Calculated properties

We ran LDA on Zr replacing Ge in a sheet of GeSe₂ (1 in 12) and found that its substitution energy is -3.16 eV.
We ran optB88-vdW on Sb replacing Te (site 2 of 6) in ordered Hf₀.₅Zr₀.₅Se₀.₅Te₁.₅ (P3m1) (1 in 18) (remark: doubtful: it includes the strain energy of another functional's geometry) and found that its substitution energy is 1.46 eV.